Simulation summary

Within PBEsol, cubic AuW (Pm-3m, cubic) is found to have a DOS within ~0.2 eV of E_F of 1.239 states/eV per atom and an average band velocity magnitude at E_F of 3.744 10⁵ m/s.
Within PBE, a sheet of WMoO6 is found to have a heat of formation of -2.0 eV atom⁻¹.
Within HSE06@PBE, a sheet of W2Se3Te (remark: doubtful) is found to have a conduction band minimum below the vacuum level of 3.0 eV.
rhombohedral LiNO₃ (R-3c, rhombohedral) was studied in PBEsol+D3(BJ), where its cell volume per atom equals 9 Å³ per atom.
β-quartz SiO₂ (biaxially strained by +1% in the (0001) plane) was studied in PBEsol, where its theoretical band-gap energy equals 5.5 eV. When unstrained SiO2 (phase not stated) is measured, the band gap is 8.8 eV (approximate value).
Within PBEsol, hexagonal SnInHgAu₂ (P-6m2, hexagonal) is found to have a DOS within ~0.2 eV of E_F of 0.379 states/eV per atom.
Within PBE+D3(BJ), AlB7N8 (Cm) (at 1 GPa) (remark: doubtful) is found to have a directional harmonic mean hole mass ⟨1/m_h*⟩⁻¹ of 1.074 mₑ.
tetragonal SnCd₇ (P4/mmm, tetragonal) (+1.5% shear deformation between [001] and [100]) was studied in r2SCAN (remark: doubtful), where its strain energy equals -0.316 meV per atom.